Simulation summary

Crystal	Symmetry	Case	Theory	Remark	Surface energy [J/m²]
CuInSe2	Pmn21	(100) surface, 8.3 Å slab	PBE+D3	doubtful: it includes the strain energy of another functional's geometry	0.6